Calculated properties

1. gas-phase electron-impact dissociative ionization CF3OH + e⁻ → F⁺ + CF2OH + 2e⁻, parent molecule: trifluoromethanol: CCSD(T)//ωB97X-D3(BJ) thermodynamic threshold (T = 0 K) 22.79 eV
2. amorphous InGaZnO4 with a low mass density of 5.53 g cm⁻³, O atom (bonded to 1 Ga and 2 Zn; to 1 In, 1 Ga and 2 Zn without the defect; 3.33 Å from the defect) at interstitial H (charge -1; as H on metal; nearest metals In at 1.7 Å, Zn at 2.7 Å, In at 2.7 Å, Zn at 3.9 Å and Ga at 3.9 Å): r2SCAN (remark: such values missed their lab check; a learned potential made the glass; usually not the lowest form at this charge; includes a lasting rearrangement of the glass) NQCC C_Q for ¹⁷O 2.91 MHz, EFG asymmetry parameter η 0.87